First-principles data

At the r2SCAN on r2SCAN+rVV10 geometries level, a surface Mo atom (bonded to 10 Mo, and to B of the adsorbate; level with the adsorbate-free surface's top heavy atom) beside the adsorbed product of the step B2H6 → H* + B2H5* (B2H6 dissociates at its B-H bond) on pristine molybdenum (110) substrate (adsorption density 0.89 nm⁻²) (remark: the product may have lower forms) shows a Bader charge on Mo in the ground state of 0.13 e and a QTAIM charge of Mo in the presence of the core hole, including the hole's charge of -0.34 e.